First-principles data

O-deficient site (V_O) with 2 F added, close to the a-Al2O3/a-SiO2 interface, distance from interface 1 into the amorphous Al2O3: 0.6 Å by DFT (r2SCAN) (remark: one site in one model; a lower structure may be missing; not checked against measurements) => binding energy (positive if bound) relative to 2 free F atoms (Fermi level at the VBM of amorphous Al2O3) 7.35 eV
reaction BH2(CO)(g) → BH2(g) + CO(g) by CCSD(T)//ωB97X-D3(BJ) (remark: not checked against measurements) => bond dissociation energy at 0 K 2.09 eV
bare amorphous InGaZnO4, surface Zn atom (bonded to 3 O, and to N of the adsorbate; 1.6 Å below the adsorbate-free surface's top heavy atom) beside intact adsorbed Sn(NMe2)4, coverage 0.86 per nm² by r2SCAN ΔSCF on r2SCAN+rVV10 geometries (remark: its lab check passed, but had no case like this; one small patch, and a learned potential made the glass) => core-level Zn 2p3/2 binding-energy shift (relative to the substrate's own line) 0.32 eV, initial-state part of the Zn 2p3/2 shift (relative to the substrate's own line) 0.44 eV, final-state (screening) part of the Zn 2p3/2 shift (relative to the substrate's own line) -0.12 eV
gas-phase reaction BiCl2(NH2) → BiCl2 + NH2 by CCSD(T)//PBE0-D3(BJ) (remark: not checked against measurements) => bond dissociation enthalpy at 298 K 234.3 kJ/mol
a Si dangling bond (backed by three C) near the interface of SiO2 on the polar faces of 4H-SiC, 0.8 Å into the 4H-SiC from interface 1, the Si face, (0001), of 4H-SiC against SiO2, total charge 0, reaction: Si• + NH3 → Si-NH2 + H by r2SCAN+rVV10 (remark: one path at one site in one model; an end point may not be fully relaxed; the path dips below its start; not checked against measurements) => reaction energy (final less initial state) 1.80 eV
amorphous Ta2O5 with 4.7 OH per nm², reaction [C4H9S]* + HfCl4 → Cl* + [C4H9S]HfCl3 at a full inhibitor layer of butanethiol (bound by BuSH + OH* → C4H9S* + H2O; 3.1 per nm²), 1.27 nm² cell, gas at 10 Pa by transition-state theory on optB88-vdW//r2SCAN+rVV10 (remark: not checked against measurements; a lower path may exist; from a constrained structure, not a true saddle; one patch of a glass that a learned potential made; the products lie above the transition state; the slab has a lower form; the top may be a constrained point on the way into the layer; with estimated vibrations) => log10 of the rate constant of the reaction from the adsorbed state in s⁻¹ (250 °C) 3.3
bare Pt(111), H2 adsorbed on a full inhibitor layer of (dimethylamino)trimethylsilane (bound by SiMe3(NMe2) → SiC5H14N* + ½ H2; 1.8 per nm²), 1.67 nm² cell by r2SCAN+rVV10 (remark: this method missed its lab check on layers' densities and losses) => molecular adsorption energy (negative if bound) -0.05 eV
SiH3(NMe2) adsorbed on Ge(100)-(2×1), with one Cl on each dimer atom, undissociated, 0.78 molecules/nm² by r2SCAN+rVV10 (remark: at best metastable, as a reacted form is lower in r2SCAN+rVV10) => shortest nonbonded distance from adsorbate N to surface Cl 2.95 Å